Calculations on MgGa2Se4 (P2/m) with rev-vdW-DF2 yield a volume of 24.7 Å³/atom.
With r2SCAN+rVV10, we obtain for the (110) facet of Ba5Ge2N6 (C2/m) (remark: perhaps lowered by a distortion) a surface energy of 0.67 J/m2.
Calculations on the (0001) facet of Rb2BaO2 (R-3m) with r2SCAN+rVV10 yield a semilocal ionisation energy of 1.20 eV and a semilocal electron affinity of 0.03 eV.
Calculations on the (100) surface of MnNb3O4 (Pm-3n) (slab: large) with r²SCAN yield an adsorption energy of H by r2SCAN of -0.63 eV.
With r2SCAN+rVV10, we obtain for Pt9Si2As6 (Fm-3m) a volume of 19.0 Å³/atom.
With r2SCAN+rVV10, we obtain for Li3Ca2AlAs2Se2 (P2/m) a bulk modulus of 50 GPa.
Calculations on the (100) surface of NbNi6Al (Pm-3m) (no spin) with r²SCAN yield a surface energy of 2.57 J/m2.
With r2SCAN+rVV10, we obtain for Ta2MoSi6 (C222) a volume of 14.0 Å³/atom.